At the PBEsol level, the (010) surface of LiCs$_2$Sb [No. 63] (13.1 Å thick) shows a surface energy of 0.45 J/m2. According to PBEsol, the (10$\bar{1}$0) surface of hexagonal BaBr$_2$ (21.9 Å thick) has a surface energy of 0.24 J/m2.